Within DFT-PBEsol, ordered PbS0.625Se0.375 (Cm, monoclinic) (Cm-type order, 42% pairs of dissimilar atoms) is found to have an energy of formation of -0.54 eV per atom.
Within Hartree-Fock, orthorhombic perovskite VScO3 (ε_[010] = -0.5%, uniaxial) is found to have a net moment of 0.40 μB per atom.
C10H14FeN4O12 (P-1, triclinic) (at 8 GPa) was studied in r2SCAN+rVV10, where its density equals 2.469 g/cm³, its mean distance to the nearest neighbour equals 1.140 Å and its change in volume equals -16.71 %.
As measured, Al3Pu (Pm-3m) has a density of 6.862 g/cm³ (cubic, form stable above 1483 K, X-ray density) and a = 4.262 Å (Cu3Au type). AuCu3-type Al3Pu was studied in DFT-PBEsol (remark: not the ground state), where its density equals 7.197 g/cm³, its mean distance to the nearest neighbour equals 2.982 Å, its lattice constant a equals 4.217 Å and its mean distance from the Al site to its 12 nearest neighbours equals 2.982 Å.
Within DFT-r2SCAN, MgCu2GeSe4 (I-4, tetragonal) is found to have a mean electron mass of 0.10 electron masses.
Within PET-MAD-S 1.6 (machine-learned potential), BaSeCl (Immm) is found to have an energy of formation of -2.30 eV per atom.
Within DFT-PBEsol, WK3O4F (P-43m, cubic) is found to have an energy of formation of -2.32 eV per atom.
ordered Hf0.25Zr0.25Ti0.5NbGe (Amm2, orthorhombic) was studied in DFT-r2SCAN, where its density of states within about 0.4 eV of the Fermi level equals 0.528 states/eV per atom.
V2Se3 (R-3c, rhombohedral) was studied in PBEsol+DMFT (remark: not the ground state), where its largest lasting moment of a d shell in the paramagnet equals 1.279 μB, its largest instantaneous moment of a d shell equals 2.172 μB and its mass enhancement of the quasiparticles equals 2.782.
ordered Ag2Sn0.5Si0.5STe2 (Cm, monoclinic) (ε_[010] = +2.4%, uniaxial) was studied in DFT-HSE06, where its lattice constant a equals 7.392 Å, its lattice constant b equals 13.70 Å, its lattice constant c equals 6.851 Å, its density equals 5.522 g/cm³, its mean distance to the nearest neighbour equals 2.499 Å and its shortest distance from Si to its first shell of neighbours equals 2.185 Å.
Cs2SiH6 (Fm-3m) was studied in PET-OMAD-S (machine-learned potential), where its volume equals 16.3 Å³ per atom.
UAg2O4 (I4/mmm, tetragonal) was studied in revTPSS, where its energy of formation equals -1.62 eV per atom.
Within PET-OMat-S (machine-learned potential), Zr2W2N3 (C2/m) (-1.6% uniaxial strain along [100]) is found to have an energy relative to the unstrained cell of 2.876 meV/atom and a uniaxial stress, positive in tension of -4.642 GPa.
Within B3LYP, HfSn2O4 (P4_2/mbc, tetragonal) (remark: without LO-TO splitting) is found to have a top optical phonon of 652 cm⁻¹.
Within DFT-r2SCAN, RhAgCs2Cl6 (Fm-3m, cubic) is found to have a median energy of the optical transitions of 4.897 eV.
Within HLE17, FeO4 (C2/c, monoclinic) (at 1.5 GPa) is found to have a calculated smallest direct gap of 0.921 eV.
Within MACE-MPA-0 (machine-learned potential), Au3Ba2YO6 (P4/mmm, tetragonal) is found to have a volume of 17.7 Å³ per atom.
Within DFT (LDA), TaCo5Al4 (P4/mmm) is found to have a density of states within about 0.2 eV of the Fermi level of 0.409 states/eV per atom.
Within DFT-PBEsol, Hg2CdCo6Si3 (Cmmm, orthorhombic) is found to have a density of states within about 0.4 eV of the Fermi level of 0.707 states/eV per atom.
SnZrMo2S8 (Amm2, orthorhombic) was studied in rVV10, where its density of states within about 0.4 eV of the Fermi level equals 0.429 states/eV per atom, its spin polarisation near the Fermi level equals 2.91 % and its largest spin moment on one atom equals 0.517 μB.
SnHf2SSe5 (P3m1, trigonal) (+1% (0001) biaxial strain) was studied in MGGAC, where its hole mass (harmonic mean over directions) equals 0.346 m_e.
PdNi3Co4 (P2/m, monoclinic) was studied in DFT-PBEsol, where its mean distance from the Pd site to its 12 nearest neighbours equals 2.529 Å.
Within optB88-vdW, ordered CrS1.5Se0.5 (P3m1, trigonal) is found to have a volume of 17.3 Å³ per atom.
Within DFT-HSE06, Ag2InYBa2S2Se4 (C2/m, monoclinic) (ε_[100] = -0.75%, uniaxial) is found to have a calculated smallest direct gap of 1.390 eV, a hole mass (harmonic mean over directions) of 0.446 m_e, an energy relative to the unstrained cell of 0.252 meV/atom and a uniaxial stress, positive in tension of -0.424 GPa.